Calculated properties

HSE gives Cs4Sb2O5 (space group Cm, #8) a calculated band gap of 3.80 eV. r²SCAN gives ZrNiIr (space group Imma, #74) a formation energy of -0.67 eV per atom.